First-principles data

| formula | theory | remark | Hf-N distance in the transition state (breaking bond) [Å] | magnitude of the transition state's imaginary frequency (rigid slab) [cm-1] | net Bader charge on the adsorbate in the transition state [e] | zero-point correction to the forward barrier [eV] |
|---|---|---|---|---|---|---|
| Hf(NH)I2* dissociation into HfI2* and NH* on the Hf/N-terminated HfN(100) surface | rev-vdW-DF2 | the program warned about an electronic state | 3.41 | 183 | -1.20 | -0.03 |